NbVAl2 (P4/mmm) | GGA-PBEsol (remark: doubtful: the cell is unstable against strain in DFT) | elastic constant C11: 167.9 GPa | elastic constant C12: 188.9 GPa | elastic constant C13: 108.0 GPa | elastic constant C33: 241.3 GPa | elastic constant C44: 120.4 GPa
Co4NiVS8 (R3m), neutral Ni-on-S antisite (next to 4 Co), 28-atom cell | r²SCAN | near-Fermi-level density of states (DOS, window half-width ≈ 0.4 eV): 0.252 states/eV per atom | spin polarization around the Fermi energy: -9.02 % | total magnetic moment per cell: 5.998 μ_B | largest on-site spin moment: 2.181 μ_B
InPd4Sb3 (Imm2) | r²SCAN | unit-cell parameter a: 4.074 Å | lattice constant b: 11.35 Å | c: 7.047 Å | density: 9.230 g/cm^3 | mean nearest-neighbour (NN) spacing: 2.714 Å | min. internuclear distance: 2.691 Å
CaAlF6 (Fm-3m), neutral Ca antisite on the Al site, 32-atom cell | DFT-LDA | near-Fermi-level density of states (DOS, window half-width ≈ 0.4 eV): 1.231 states/eV per atom
Fr2AgInCl6 (Fm-3m), neutral In vacancy, 40-atom cell | HSE (remark: doubtful) | total magnetic moment per cell: 3 μ_B
La4Cu2O (I4/mmm), (100) face, 4.9 Å film | HSE | theoretical bandgap energy: 0.00 eV
NbWS2Te2, neutral S antisite on the Te site (next to 2 Nb and 1 W) in a sheet, 36-atom cell | r²SCAN (remark: doubtful) | E_vac − EF: 5.12 eV
MgGa8 (I4/mmm) | HISS | near-Fermi-level density of states (DOS, window half-width ≈ 0.4 eV): 0.335 states/eV per atom
LiCdBO3 (P-1), (001) face, 16.5 Å film | r²SCAN | surface energy: 0.40 J/m²
ScCoGe (P-62m), (10-10) surface, 16.5 Å film | HSE | near-Fermi-level density of states (DOS, window half-width ≈ 0.2 eV): 0.391 states/eV per atom
Zr2Sb (I4/mmm), neutral Zr vacancy (8-fold site), 30-atom cell, Zr-rich | GGA-PBEsol | formation energy E_f: 1.40 eV
H4NI (P4/nmm) | r2SCAN+D3(BJ) | volume per atom: 13.4 Å³/atom